DFT results

At the DFT-LDA level, dicobalt silicide (Fm-3m) (+2% biaxial strain in the (001) plane) shows a net magnetic moment of 0.14 μB/atom. At the GAM level, As1 Ga6 P2 Sb3 (P3m1) (+1.2% uniaxial strain along [0001]) shows a volume of 26.9 Å³/atom. According to MACE-MPA-0 (machine-learned potential), Mg1 O2 Zn1 (Cm) has a formation energy of -2.16 eV/atom. According to PET-MAD-S 1.6+D3(BJ) (machine-learned potential), lithium nitride (Pm-3m) has a mean lattice thermal conductivity at 300 K of 23.65 W/(m K) and a mean lattice thermal conductivity at 300 K with a single isotope of each element of 25.00 W/(m K). At the HSE level, Hg2 Mg2 S3 Se1 (R3m) shows a lowest optical phonon at the zone centre (negative if imaginary) of 22.72 cm⁻¹. At the HSE level, CsTaF3 (Pm-3m) (remark: doubtful: a missing or small moment may come from starting with too little spin, or none) shows a density of states within about 0.4 eV of the Fermi level of 0.767 states/eV per atom. At the GGA-PBEsol level, Cu2 Mg1 O1 Se3 Sn1 (Cm) shows a volume of 20.2 Å³/atom. According to r²SCAN, C4 Ti3 W1 (Pmm2) has a density of states within about 0.2 eV of the Fermi level of 0.701 states/eV per atom. At the GGA-PBEsol level, O3 Sr2 Zn1 (Pnma) (+2% biaxial strain in the (100) plane) shows a lowest optical phonon at the zone centre (negative if imaginary) of 58.19 cm⁻¹, a mean electronic relative permittivity of 4.167 and a long-wavelength refractive index (mean over directions) of 2.041. At the HSE level, Al2 Ga2 N7 Sc3 (R-3m) (on the lattice of Sc3In2Al2N7) (remark: without LO-TO splitting) shows a highest zone-center phonon frequency of 704 cm-1. At the rMS-RPBEl level, S1 Sc3 (Cmcm) shows a density of states within about 0.2 eV of the Fermi level of 0.883 states/eV per atom. At the rVV10 level, S2 Te4 Ti3 (P1) shows a volume of 25.8 Å³/atom. According to evGW0@r2SCAN, Ge1 Mg6 O8 (Fm-3m) has a calculated smallest direct gap of 7.440 eV. According to GGA-PBEsol, Cl6 In1 Se1 Tl1 (I-4) (-0.8% uniaxial strain along [001]) has an energy relative to the unstrained cell of 0.096 meV/atom and a uniaxial stress, positive in tension of -0.151 GPa. According to GGA-PBEsol, Al1 B1 Cr2 (P63/mmc) (+1.6% uniaxial strain along [11-20]) has a density of states within about 0.2 eV of the Fermi level of 0.874 states/eV per atom, an energy relative to the unstrained cell of 2.132 meV/atom and a uniaxial stress, positive in tension of 3.915 GPa. According to HSE, TaRhCoZn (I-4m2) (at 20 GPa) has a density of states within about 0.2 eV of the Fermi level of 0.240 states/eV per atom and a mean Fermi velocity of 7.418 10⁵ m/s.